DFT results

crystal & symmetry & system & functional & result \\
\hline
potassium metaaluminate (KAlO$_2$) & P$\bar{3}$m1 & - & r2SCAN & softest optical mode frequency at q = 0 (negative if unstable) 111.7 cm-1; Tr(κ$_L$)/3 at room temperature 17.53 W/m·K; lattice contribution to the thermal conductivity normal to the c axis at room temperature 19.28 W/m·K; c-axis lattice thermal conductivity at room temperature 14.02 W/m·K; directionally averaged lattice thermal conductivity at room temperature without isotope scattering 17.66 W/m·K \\
Y2SiTe & I41/amd & - & MACE-MPA-0 (machine-learned potential) & softest optical mode frequency at q = 0 (negative if unstable) 65.55 cm-1 \\
Ta$_3$Cr$_2$ & I4/mmm & on the lattice of Ta3Mo2 & r2SCAN & softest optical mode frequency at q = 0 (negative if unstable) 30.41 cm-1 \\
CaNi$_2$PdZn$_2$ & P$\bar{3}$m1 & - & HSE06 & softest optical mode frequency at q = 0 (negative if unstable) 96.45 cm-1 \\